We ran RPBE on r²SCAN geometries on Fe on V's site in V2N (P-31m) (rich limits set by the pure elements or spontaneous vacancies, ignoring other compounds) (remark: not checked against measurements) and found that its defect formation energy of dissolved Fe, V-rich chemical potentials, bulk Fe reference is 1.64 eV and its defect formation energy of dissolved Fe, N-rich chemical potentials, bulk Fe reference is 0.36 eV. When the band of the antisymmetric Si-O stretch of O bonded to Ga and Si (one mode per cell) at the reacting site after the step O-H* + O-Si(SiCl3)Cl2* → (O)2Si(SiCl3)Cl* + HCl (earlier: Si2Cl6 binds at O-H and loses Cl as HCl; SiCl3 = trichlorosilyl) on amorphous InGaZnO4 surface model (OH coverage = 6.9 nm⁻²) (1.2 nm² cell) is calculated with r²SCAN+rVV10 (remark: one small patch, and a learned potential made the glass; the product may have lower forms), the bond length averaged over the stretching bonds is 1.607 Å and the bond-projected interatomic force constant in Cartesian coordinates is 30.0 eV/Å².